Simulation summary

Formula, Symmetry, Case, Theory, Remark, Result
free pair of neutral boron and barium atoms, -, energetically lowest electronic state obtained, scalar-relativistic r2SCAN, -, energy separation of the two lowest-lying electronic configurations found at an internuclear distance of 0.45 Å 0.71 eV; energy separation of the two lowest-lying electronic configurations found at an internuclear distance of 0.5 Å 0.75 eV; energy separation of the two lowest-lying electronic configurations found at an internuclear distance of 1 Å 0.49 eV; energy separation of the two lowest-lying electronic configurations found at an internuclear distance of 1.1 Å 0.24 eV; energy separation of the two lowest-lying electronic configurations found at an internuclear distance of 1.2 Å 0.14 eV; energy separation of the two lowest-lying electronic configurations found at an internuclear distance of 1.3 Å 0.05 eV
polar Pca2₁ HfO2 containing Mg on 3.12% of cation sites together with compensating O-site vacancies on 1.56% of O sites, -, "film orientation (111), biaxial strain +1%, one Hf31MgO63 SQS, switching path: uniform, via Pbcm, oxygen through the cation planes", DFT-r2SCAN, the same calculation in r2SCAN+rVV10 missed its lab check; real films switch at far lower fields, "theoretical intrinsic coercivity from the steepest slope of the polarization-reversal path, forward 19.2 MV/cm; intrinsic E_c from the steepest slope of the path (backward) 18.3 MV/cm"
4H-SiC, P63mc, "B on C's site next to interstitial H, 4H polytype, charge 0, Cs symmetry, local vibrational mode: the 2nd highest of 2, a bend or wag of H across its bond to B", HSE06 at r2SCAN's lattice, -, ν_harm 1556 cm^-1
"F-doped amorphous In-Zn-O (one F_O, In:Zn = 2:1)", -, -, DFT-HSE06, a learned potential made the glass; not checked against measurements, "RMS deviation of the O vacancy filling reaction energy from its site average (source ½F2, q = +2 unfilled and +1 filled, electron chemical potential at the CBM) 0.59 eV"